DFT results

transition-state theory on PBE0-D3(BJ) run on gas-phase reaction AlCl2(NEt2) → AlHCl2 + EtN=CHMe (remark: not checked against measurements; the saddle lies below the separated products) finished: log10 of the high-pressure rate constant in s⁻¹ (200 °C) = -2.0, log10 of the high-pressure rate constant in s⁻¹ (300 °C) = 0.6, log10 of the high-pressure rate constant in s⁻¹ (400 °C) = 2.6
B2GP-PLYP-D3(BJ)//ωB97X-D3(BJ) run on gas-phase dissociative ionization e⁻ + SnMe3(NMe2) → SnMe3⁺ + NMe2 + 2 e⁻ (remark: not checked against measurements) finished: thermochemical threshold energy at 0 K = 9.04 eV
r²SCAN run on amorphous phase of In-Ga-Zn-O with 1:4:1 cation stoichiometry, O atom (bonded to 2 Ga and 1 Zn; 3.91 Å from the defect) at an O vacancy holding one H (charge -1; as H on metal; the missing O was bonded to 1 In and 2 Ga; nearest metals Ga at 1.4 Å, In at 1.9 Å, Ga at 2.1 Å, In at 3.4 Å and Ga at 3.5 Å) (remark: not checked against measurements; a learned potential made the glass; metals trap two of the electrons, and in HSE06 such forms are almost never as stable as charge +1; without the cell's charged background, about 0.2 eV higher per unit of positive charge; with the core hole its sign may differ) finished: initial-state O 1s binding-energy shift (relative to its element's mean in the defect-free film) = -0.09 eV, initial-state O 1s binding-energy shift (relative to the same atom without the defect) = -0.14 eV
r²SCAN run on interstitial O in amorphous In-Ga-Zn oxide (In:Ga:Zn = 3:1:1), charge -2, as an oxide ion, with O bonded to Ga at 1.98 Å, Zn at 2.04 Å, Zn at 2.14 Å, In at 2.17 Å (remark: a learned potential made the glass) finished: highest harmonic wavenumber of the defect's atoms, with the host held = 509 cm-1, Bader charge of that O = -1.30 e
r2SCAN on HSE06 geometries run on β-Si3N4 [P63/m], P on Si's site next to a vacancy of N, charge -1, spin 1/2, on the N site with 3 Si at a mean 1.74 Å, about C1 symmetry, nucleus: Si with 4 N at 1.73 to 1.74 Å, 5.03 Å from the atom with the most spin (remark: this charge is never the stable one) finished: net spin on the atom (in its Voronoi cell) = 0.014 electrons
r2SCAN+rVV10 run on freestanding (112)-oriented tetragonal Hf0.5Zr0.5O2 (P42/nmc) thin film with a thickness of 10 cation layers, Miller indices referred to a 3.6 × 3.6 × 5.2 Å cell, alternating Hf and Zr planes, clean surface (remark: not checked against measurements; it may have no barrier to the lower form; only metastable) finished: surface energy (mean of both faces) = 1.94 J/m2, energy relative to the bulk monoclinic (P21/c) phase = 537.9 meV per cation, energy above the lowest structure found for this film = 47 meV per cation, magnitude of the difference between its faces' vacuum levels = 0.00 eV
transition-state theory on HSE06-D3(BJ)//r2SCAN+rVV10 with a CCSD(T) cluster correction run on chlorine-covered silicon (001) 2×1 surface, reaction SiH3(g) + Cl* → SiH3Cl(g) (abstraction by a radical) at a surface Si atom, slab model with a 2.36 nm² lateral cell (remark: r2SCAN+rVV10 missed its lab check on barriers; a barrierless path may exist) finished: log10 of the rate of crossing the barrier in s⁻¹ (from the gas at 1 Torr, per free site, 400 °C) = 2.0, log10 of the rate of crossing the barrier in s⁻¹ (from the gas at 1 Torr, per free site, 600 °C) = 2.5, log10 of the rate of crossing the barrier in s⁻¹ (from the gas at 1 Torr, per free site, 800 °C) = 2.8, log10 of the rate of crossing the barrier in s⁻¹ (from the gas at 1 Torr, per free site, 1000 °C) = 3.1
RPBE on rescaled r2SCAN geometries run on Ir [Fm-3m], free-standing 3.11 nm thick (111) film, 14 atomic layers, 300 K, current along [1-21] (remark: not checked against measurements) finished: ballistic conductance per width = 67.3 G₀/nm, ballistic conductance per cross-sectional area = 1.66 ×10¹⁵ S/m², ratio to the bulk's ballistic conductance per area = 0.840, ratio to the bulk's conductivity (at the same constant relaxation time) = 0.732
HSE06 run on cubic SrTiO3 [Pm-3m], copper-on-strontium substitution (remark: this method missed its lab check on levels) finished: zero phonon line (electron capture at charge +1) = 2.31 eV, relaxation energy (electron capture at charge +1) = 1.24 eV, mean phonon energy (electron capture at charge +1) = 75 meV, lower bound on the Huang Rhys factor (electron capture at charge +1) = 16.4, classical barrier to nonradiative capture (electron capture at charge +1) = 0.23 eV, emission peak if radiative (electron capture at charge +1) = 1.08 eV
HSE06 on r2SCAN geometries run on amorphous InGaZnO4 of low density (5.53 g/cm³), Zn atom (bonded to 4 O at 1.93 to 2.14 Å), defect-free, quenched sample 5 (remark: such values missed their lab check; a learned potential made the glass) finished: quadrupole coupling C_Q of ⁶⁷Zn = 17.5 MHz
RPBE//rev-vdW-DF2 run on atomic C adsorbed on Mo/N-terminated β-Mo2N(001) (remark: the same calculation in rev-vdW-DF2 missed its lab check) finished: formation energy (against CH4(g) and H2(g)) = 0.98 eV
scalar-relativistic r2SCAN run on isolated N⁰–Ca⁰ atom pair, for the lowest-energy unrestricted determinant found finished: expectation value of S² (0.9 Å apart) = 0.75, expectation value of S² (1 Å apart) = 0.75, expectation value of S² (1.1 Å apart) = 0.75, expectation value of S² (1.2 Å apart) = 0.75, expectation value of S² (1.3 Å apart) = 0.75, expectation value of S² (1.4 Å apart) = 0.75
r2SCAN ΔSCF on r2SCAN+rVV10 geometries run on bare (110)-oriented tungsten surface, C atom (bonded to H, N and C, and to W of the surface; one of 2 alike) of intact adsorbed pyrrole, surface concentration Γ = 0.88 nm⁻² (remark: its lab check passed, but had no case like this) finished: core-level C 1s binding energy (from the Fermi level, calibrated to one measured line) = 284.77 eV
r2SCAN+rVV10 run on bare (100) face of TiN, reaction Ru(dmbd)(CO)3 → Ru(CO)3* + dmbd* (Ru(dmbd)(CO)3 = tricarbonyl(2,3-dimethylbutadiene)ruthenium), 1.16 nm² of surface per supercell (remark: this method missed its lab check on barriers; from a constrained structure, not a true saddle) finished: activation barrier (from the adsorbed state) = 0.73 eV, transition-state energy (relative to the separated reactants) = -1.06 eV
RPBE on rescaled r2SCAN geometries run on Mo3Al [Pm-3n], F migration by the interstitial mechanism (remark: not checked against measurements) finished: migration barrier for diffusion in three dimensions (without zero-point energy) = 0.27 eV, migration barrier for diffusion in three dimensions (with zero-point energy from r2SCAN) = 0.25 eV
PBEsol ΔSCF on r2SCAN+rVV10 geometries run on amorphous Al2O3 surface with F at an areal density of 7.2 atoms/nm², Zr atom (bonded to 4 Cl, and to F and O of the surface) of intact adsorbed ZrCl4, surface concentration Γ = 0.90 nm⁻² (remark: its lab check passed, but had no case like this; one small patch, and a learned potential made the glass; the surface is metastable, as it has a lower form; its calibration, in a metal, may not carry over; a bond of the surface opens; less sure for a transition metal in a compound) finished: core-level Zr 3d5/2 binding energy (from the vacuum level of the adsorbate-free surface, calibrated to one measured line) = 188.36 eV
ωB97M-V//ωB97X-D3(BJ) run on reaction TaF5(thf)(g) + e⁻ → TaF5⁻(g) + THF(g), thf: tetrahydrofuran (remark: not checked against measurements) finished: thermochemical threshold energy at 0 K = 0.14 eV
ωB97M-V//ωB97X-D3(BJ) run on reaction GeFBr3(g) → GeBr3(g) + F(g) (remark: not checked against measurements) finished: bond dissociation energy at 0 K = 4.92 eV
r2SCAN+rVV10 run on amorphous organosilicate dielectric (SiCOH) with a CH2 bridge fraction of 0.25 (model composition Si32C16O48H32), reaction Si-O + HBr → Si-Br + H-O of one molecule with one Si-O bond, one site picked for a low-lying TS, d(Si–O) = 1.63 Å, ∠Si–O–Si = 130°, attacked Si bound to 3 O + 1 C, leaving O to 2 Si (remark: this method missed its lab check on reaction energies; the glass is a bond-switching model; the attacked bond doesn't fully break) finished: free energy of reaction (each gas at 1 bar, 25 °C) = 1.14 eV, free energy of reaction (each gas at 1 bar, 400 °C) = 1.72 eV, free energy of reaction (each gas at 1 bar, 900 °C) = 2.47 eV
ωB97X-D3(BJ) run on homogeneous gas reaction Al(C2H5)3 + CH3 → Al(C2H4)(C2H5)2 + CH4 (abstraction route) finished: Hirshfeld charge on the Al in the first product = 0.48 e, C-H distance (new bond in the second product) = 1.10 Å, C-H Mayer bond order (new bond in the second product) = 1.00, Hirshfeld charge on the C in the second product = -0.17 e
HSE06 ΔSCF on r2SCAN geometries run on amorphous phase of In-Ga-Zn-O with 3:1:2 cation stoichiometry, metal atom (of those within 4 Å) whose 1s level changes most at interstitial H (charge +1) (remark: not checked against measurements; a learned potential made the glass; without the cell's charged background, about 0.2 eV higher per unit of positive charge; some sites aren't minima in HSE06; some sites include a lasting rearrangement of the glass) finished: core-level Ga 2p binding-energy shift (relative to its element's mean in the defect-free film, mean over 6 sites where that is Ga) = 0.03 eV, core-level Ga 2p binding-energy shift (relative to its element's mean in the defect-free film, lowest of 6 sites where that is Ga) = -0.50 eV, core-level Ga 2p binding-energy shift (relative to its element's mean in the defect-free film, highest of 6 sites where that is Ga) = 0.58 eV, core-level In 3d binding-energy shift (relative to its element's mean in the defect-free film, mean over 10 sites where that is In) = 0.10 eV, core-level In 3d binding-energy shift (relative to its element's mean in the defect-free film, lowest of 10 sites where that is In) = -0.35 eV, core-level In 3d binding-energy shift (relative to its element's mean in the defect-free film, highest of 10 sites where that is In) = 0.39 eV
LC-ωPBE-D3(BJ)/SMD//B3LYP-D4 run on aqueous reaction H2SO4 + Zn(OH)(OZn(OH)(H2O)2)(H2O)2 → Zn(OH)(OS(O)2(OH))(H2O)2 + Zn(OH)2(H2O)2, 1 M undissociated species in pure water, implicit solvent only (remark: checked against only a few measurements) finished: Gibbs energy of reaction at 25 °C = -80.7 kJ/mol
HSE06 on r2SCAN+rVV10 geometries run on freestanding (110)-oriented tetragonal ZrO2 (P42/nmc) thin film with a thickness of 6 cation layers, hkl in the 3.6 × 3.6 × 5.2 Å cell setting, 2 HCl/26 Å² adsorbed on each face (remark: not checked against measurements; it may have no barrier to the lower form; sensitive to the arrangement of H; only metastable; the k-mesh can miss a band edge) finished: ionisation energy (mean of both faces) = 8.73 eV, electron affinity (mean of both faces) = 3.92 eV, calculated band gap (counting any surface states) = 4.80 eV
optB88-vdW//rev-vdW-DF2 run on CH3CHCH on Al/Co-terminated CoAl(110) (remark: the same calculation in rev-vdW-DF2 missed its lab check) finished: formation energy (against CH4(g) and H2(g)) = 2.02 eV
PBEsol run on a 5-atom Ti cluster on Ru(0001), lowest form found, unreacted with the surface (remark: the same calculation in r2SCAN+rVV10 missed its lab check) finished: binding energy per atom against isolated adatoms (positive if bound) = -0.15 eV, energy to detach one atom as an isolated adatom = -0.32 eV, energy per atom relative to the bulk metal = -0.76 eV, binding energy per atom against free atoms (positive if bound) = 6.58 eV, energy to split into adsorbed clusters of 3 and 2 atoms = -0.48 eV
optB86b-vdW on r2SCAN geometries run on Ti2N [P4_2/mnm], ruthenium-on-nitrogen substitution (remark: not checked against measurements) finished: solution energy (against bulk Ru and N2) = 7.34 eV
r2SCAN+rVV10 run on amorphous SiCN:H dielectric whose H atomic fraction is 39% (represented by Si36N22C28H54), reaction Si-CH3 + H2S → Si-SH + CH4 of one molecule with one Si-CH3 bond, local environment of one typical 1.85 Å bond: 1 H, 2 N and 1 C around the attacked Si, 3 H and 1 Si around the departing C, with angles of 110°, 111° and 111° to the bond at the latter (remark: this method missed its lab check on reaction energies; the glass is a bond-switching model) finished: free energy of reaction (each gas at 1 bar, with the by-product removed to the gas, 25 °C) = -0.71 eV, free energy of reaction (each gas at 1 bar, with the by-product removed to the gas, 400 °C) = -0.62 eV, free energy of reaction (each gas at 1 bar, with the by-product removed to the gas, 900 °C) = -0.48 eV
ωB97M-V//ωB97X-D3(BJ) run on gas-phase dissociation MoO2(NEtMe)⁺ → MoO2 + NEtMe⁺ (rearranged) (remark: not checked against measurements) finished: dissociation energy at 0 K = 0.98 eV
ωB97M-V/C-PCM//B3LYP-D4 run on hydrolysis of the Ge-Ge bond in Ge(GeH3)3-GeH3 (a cluster model of germanium) in aqueous solution, pure water, 3 explicit water molecules added, direct reaction, no adduct formed (remark: this method missed its lab check; in ωB97M-V/SMD it lies below a neighboring minimum, so is no barrier from that side) finished: Gibbs energy of the second transition state relative to the separated reactants (H transfer, 25 °C) = 189.7 kJ/mol, Gibbs energy of the third transition state relative to the separated reactants (H transfer, 25 °C) = 177.4 kJ/mol
ωB97M-V//ωB97X-D3(BJ) run on anion dissociation (MoOCl⁻ → MoO⁻ + Cl, gas phase) (remark: not checked against measurements; a ground state's spin is unsure) finished: dissociation energy at 0 K = 5.08 eV
r2SCAN+rVV10 run on amorphous phase of Al2SiO5, reaction Si-O + NH3 → Si-NH2 + H-O of one molecule with one Si-O bond, at one 1.66 Å bond picked as typical, with the attacked Si bonded to 4 O, and the leaving O to 1 Si and 2 Al at angles of 106° and 116° to the bond, at the transition state (remark: a learned potential made the glass; other bonds change too; the attacked bond doesn't fully break) finished: imaginary wavenumber with the rest of the glass held still = 236 cm-1, distance from the attacked Si to the leaving O = 1.67 Å, distance from the attacked Si to the molecule's N = 2.58 Å, distance from the molecule's N to the transferred H = 1.77 Å, distance from the leaving O to the transferred H = 1.00 Å
r²SCAN run on amorphous In-Ga oxide (In:Ga = 1:1), O atom (of a hydroxyl; neighbours In at 2.26 Å (which has 6 O), In at 2.28 Å (5 O), In at 2.33 Å (6 O); H at 0.980 Å; 0.98 Å from the defect) at interstitial H (charge +1; as a hydroxyl; nearest metals In at 2.7 Å, In at 2.7 Å, Ga at 2.8 Å, In at 2.8 Å and In at 2.9 Å) (remark: such values missed their lab check; a learned potential made the glass; includes a lasting rearrangement of the glass) finished: quadrupole coupling C_Q of ¹⁷O = -5.30 MHz, field-gradient asymmetry η = 0.27